Task: estimate the DFT (r2SCAN) result for Tl$_4$Pb$_3$P$_4$S$_{15}$ (P1).
Answer: enthalpy of formation -0.49 eV atom⁻¹

In experiments on CaTiO3 (perovskite, Pnma), the formation enthalpy is -1661 kJ/mol (298.15 K).
Q: What does DFT (r2SCAN) give for CaTiO3 (P4mm)?
A: The enthalpy of formation is -3.39 eV atom⁻¹.

Task: estimate the DFT (r2SCAN) result for YMnCu (Imma).
Answer: enthalpy of formation -0.13 eV atom⁻¹

Task: estimate the DFT-PBE result for CaPd$_2$Sb (Fm$\bar{3}$m).
Answer: enthalpy of formation -0.69 eV atom⁻¹

Q: What does r2SCAN+rVV10 give for CuCo2O4 (Imma)?
A: The enthalpy of formation is -1.15 eV atom⁻¹.

Task: estimate the DFT (r2SCAN) result for CuSeS (P2$_1$3).
Answer: enthalpy of formation -0.14 eV atom⁻¹

Q: What does r2SCAN+U give for KLaBiFeO$_6$ (P2$_1$)?
A: The enthalpy of formation is -2.09 eV atom⁻¹.

Q: What does DFT (r2SCAN) give for LiMnS$_2$ (C2/m)?
A: The enthalpy of formation is -1.16 eV atom⁻¹.